Computed values

According to scalar-relativistic r2SCAN, an isolated pair of neutral Sc and Se atoms (lowest electronic state found, classical scattering by the repulsive part of the potential, Se striking Sc at rest, by laboratory energy) (remark: not checked against measurements) has a nuclear stopping power per unit atomic number density at 276 eV of 504 eV Å², a nuclear stopping power per unit atomic number density at 827 eV of 906 eV Å², a nuclear stopping power per unit atomic number density at 2757 eV of 1480 eV Å² and a nuclear stopping power per unit atomic number density at 8270 eV of 2210 eV Å².
According to scalar-relativistic r2SCAN, a pair of neutral As and Pd atoms in vacuum (classical trajectories on the repulsive branch of the lowest potential curve found, Pd impinging on stationary As, laboratory impact energy) (remark: not checked against measurements) has a nuclear stopping power per unit atomic number density at 242 eV of 514 eV Å², a nuclear stopping power per unit atomic number density at 726 eV of 1010 eV Å², a nuclear stopping power per unit atomic number density at 2420 eV of 1850 eV Å² and a nuclear stopping power per unit atomic number density at 7261 eV of 2930 eV Å².
At the scalar-relativistic r2SCAN level, an isolated pair of neutral O and Ga atoms (lowest electronic state found, classical scattering by the repulsive part of the potential, O striking Ga at rest, by laboratory energy) (remark: not checked against measurements) shows a nuclear stopping power per unit atomic number density at 123 eV of 87.3 eV Å², a nuclear stopping power per unit atomic number density at 369 eV of 149 eV Å², a nuclear stopping power per unit atomic number density at 1229 eV of 237 eV Å² and a nuclear stopping power per unit atomic number density at 3688 eV of 322 eV Å².
At the scalar-relativistic r2SCAN level, an isolated pair of neutral Ga and Tc atoms (lowest electronic state found, classical scattering by the repulsive part of the potential, Tc striking Ga at rest, by laboratory energy) (remark: not checked against measurements) shows a nuclear stopping power per unit atomic number density at 240 eV of 495 eV Å², a nuclear stopping power per unit atomic number density at 721 eV of 924 eV Å², a nuclear stopping power per unit atomic number density at 2404 eV of 1680 eV Å² and a nuclear stopping power per unit atomic number density at 7213 eV of 2750 eV Å².
According to scalar-relativistic r2SCAN, an isolated pair of neutral Ni and In atoms (lowest electronic state found, classical scattering by the repulsive part of the potential, Ni striking In at rest, by laboratory energy) (remark: not checked against measurements) has a nuclear stopping power per unit atomic number density at 151 eV of 292 eV Å², a nuclear stopping power per unit atomic number density at 453 eV of 554 eV Å², a nuclear stopping power per unit atomic number density at 1511 eV of 995 eV Å² and a nuclear stopping power per unit atomic number density at 4534 eV of 1610 eV Å².
At the scalar-relativistic r2SCAN level, an isolated pair of neutral O and Kr atoms (lowest electronic state found, classical scattering by the repulsive part of the potential, Kr striking O at rest, by laboratory energy) (remark: not checked against measurements) shows a nuclear stopping power per unit atomic number density at 624 eV of 435 eV Å², a nuclear stopping power per unit atomic number density at 1871 eV of 791 eV Å², a nuclear stopping power per unit atomic number density at 6238 eV of 1250 eV Å² and a nuclear stopping power per unit atomic number density at 18713 eV of 1660 eV Å².
According to scalar-relativistic r2SCAN, a pair of neutral V and Cr atoms in vacuum (classical trajectories on the repulsive branch of the lowest potential curve found, V impinging on stationary Cr, laboratory impact energy) (remark: not checked against measurements) has a nuclear stopping power per unit atomic number density at 198 eV of 273 eV Å², a nuclear stopping power per unit atomic number density at 594 eV of 522 eV Å², a nuclear stopping power per unit atomic number density at 1980 eV of 974 eV Å² and a nuclear stopping power per unit atomic number density at 5939 eV of 1450 eV Å².
At the scalar-relativistic r2SCAN level, a pair of neutral Li and Pd atoms in vacuum (classical trajectories on the repulsive branch of the lowest potential curve found, Pd impinging on stationary Li, laboratory impact energy) (remark: not checked against measurements) shows a nuclear stopping power per unit atomic number density at 1633 eV of 359 eV Å², a nuclear stopping power per unit atomic number density at 4900 eV of 573 eV Å², a nuclear stopping power per unit atomic number density at 16334 eV of 843 eV Å² and a nuclear stopping power per unit atomic number density at 49003 eV of 1010 eV Å².